First-principles data

Cs2UO4 [I4/mmm] was studied in r2SCAN, where its V/N equals 20.7 Å3/atom.